First-principles data

polar Pca2_1 Hf0.5Zr0.5O2(001) slab between the (110) faces of two molybdenum electrodes shorted together, 8 cation planes thick, ordered alloy, bcc Mo strained to fit the film, abrupt single-domain model, polarization counted from cubic fluorite, with Zr in place of all the outermost cations at its top interface, polarized toward the top interface, at the interface that the polarization points toward
functional: r²SCAN+rVV10
remark: not checked against measurements
distance between the film's outermost cation plane and the first electrode plane: 2.57 Å
first-layer buckling of the electrode: 0.40 Å
area-normalized Bader charge of the adjacent half-electrode: -0.28 e/nm²
average Bader charge of the film's outermost O atoms: -1.27 e
furthest extent of the film's oxygen beyond its last cation layer towards the electrode: 0.94 Å

TiN(001)/P4mm-KNbO3(001)/TiN(001) capacitor under short-circuit boundary conditions, 17 cation planes thick, ending in KO, rock-salt TiN strained to fit the film, started as one domain, polarity named as it started, at the interface that the polarization points away from
functional: r²SCAN+rVV10
remark: not checked against measurements; the electrode is strained by up to 6.0%; the film split into two opposed domains, so its polarization and field are only means
distance between the film's outermost cation plane and the first electrode plane: 2.67 Å
first-layer buckling of the electrode: 0.89 Å
area-normalized Bader charge of the adjacent half-electrode: 3.03 e/nm²
average Bader charge of the film's outermost O atoms: -1.21 e
furthest extent of the film's oxygen beyond its last cation layer towards the electrode: 0.38 Å

ferroelectric o-phase (Pca21) Hf0.5Zr0.5O2 (001) layer between two grounded Ti-terminated TiN (111) contacts, 8 cation planes thick, ordered alloy, rock-salt TiN strained to fit the film, abrupt single-domain model, polarization counted from cubic fluorite, with Sc in place of all the outermost cations and 1/2 O removed for each outermost cation at its top interface, polarized away from the top interface, at the interface that the polarization points away from
functional: r²SCAN+rVV10
remark: not checked against measurements; the film became distorted at an interface; the film reconstructed here
distance between the film's outermost cation plane and the first electrode plane: 2.81 Å
first-layer buckling of the electrode: 0.09 Å
area-normalized Bader charge of the adjacent half-electrode: 2.84 e/nm²
average Bader charge of the film's outermost O atoms: -1.43 e
furthest extent of the film's oxygen beyond its last cation layer towards the electrode: 1.71 Å

ferroelectric o-phase (Pca21) HfO2 (001) layer between two grounded Ti-terminated TiN (111) contacts, 8 cation planes thick, rock-salt TiN strained to fit the film, abrupt single-domain model, polarization counted from cubic fluorite, with 1/2 O removed and 1/2 N added for each outermost cation at its top interface, polarized toward the top interface, at the interface that the polarization points away from
functional: r²SCAN+rVV10
remark: not checked against measurements
distance between the film's outermost cation plane and the first electrode plane: 2.75 Å
first-layer buckling of the electrode: 0.19 Å
area-normalized Bader charge of the adjacent half-electrode: 6.21 e/nm²
average Bader charge of the film's outermost O atoms: -1.40 e
furthest extent of the film's oxygen beyond its last cation layer towards the electrode: 1.65 Å

short-circuited capacitor of tetragonal P4mm PbZr0.5Ti0.5O3(001) with O-terminated RuO2(101) electrodes, 11 cation planes thick, ending in (Zr,Ti)O2, ordered alloy, rutile RuO2 strained to fit the film, abrupt single-domain model, at the interface that the polarization points away from
functional: r²SCAN+rVV10
remark: not checked against measurements; the electrode is strained by up to 5.5%; an electrode reconstructed; the film reconstructed here
distance between the film's outermost cation plane and the first electrode plane: 2.01 Å
first-layer buckling of the electrode: 0.45 Å
area-normalized Bader charge of the adjacent half-electrode: 0.78 e/nm²
average Bader charge of the film's outermost O atoms: -1.15 e
furthest extent of the film's oxygen beyond its last cation layer towards the electrode: 1.11 Å

polar Pca2_1 ZrO2(111) slab between the (0001) faces of two ruthenium electrodes shorted together, 6 cation planes thick, hcp Ru strained to fit the film, abrupt single-domain model, polarization counted from cubic fluorite, with 1/2 H added for each outermost cation at its top interface, polarized away from the top interface, at the interface that the polarization points toward
functional: r²SCAN+rVV10
remark: not checked against measurements
distance between the film's outermost cation plane and the first electrode plane: 2.80 Å
first-layer buckling of the electrode: 0.15 Å
area-normalized Bader charge of the adjacent half-electrode: -0.72 e/nm²
average Bader charge of the film's outermost O atoms: -1.27 e
furthest extent of the film's oxygen beyond its last cation layer towards the electrode: 0.80 Å

short-circuited Ir/o-Hf0.5Zr0.5O2/Ir heterostructure (polar Pca2_1 phase, all layers (111)-oriented), 6 cation planes thick, ordered alloy, fcc Ir strained to fit the film, abrupt single-domain model, polarization counted from cubic fluorite, with 1 O removed for each outermost cation at its top interface, polarized away from the top interface, at the interface that the polarization points away from
functional: r²SCAN+rVV10
remark: not checked against measurements
distance between the film's outermost cation plane and the first electrode plane: 2.33 Å
first-layer buckling of the electrode: 0.33 Å
area-normalized Bader charge of the adjacent half-electrode: -6.38 e/nm²

a shorted capacitor of polar (Pca21) Hf0.5Zr0.5O2 (001) between O-ended IrO2(100) electrodes, 8 cation planes thick, ordered alloy, rutile IrO2 strained to fit the film, abrupt single-domain model, polarization counted from cubic fluorite, with 1 O added for each outermost cation at its top interface, polarized toward the top interface, at the interface that the polarization points away from
functional: r²SCAN+rVV10
remark: not checked against measurements
distance between the film's outermost cation plane and the first electrode plane: 1.83 Å
first-layer buckling of the electrode: 0.34 Å
area-normalized Bader charge of the adjacent half-electrode: 0.06 e/nm²
average Bader charge of the film's outermost O atoms: -1.02 e
furthest extent of the film's oxygen beyond its last cation layer towards the electrode: 1.65 Å